Ba3Si2As4 in C2/c, no. 15, vacancy on the As sublattice, Wyckoff position 8f (0.24, 0.43, 0.25) by DD-RSH-CAM (remark: further charges may be stable) => (3+/+) charge transition level above the VBM 0.38 eV, (3+/+) charge transition level below the CBM 1.05 eV, (+/0) charge transition level above the VBM 1.41 eV, (+/0) charge transition level below the CBM 0.02 eV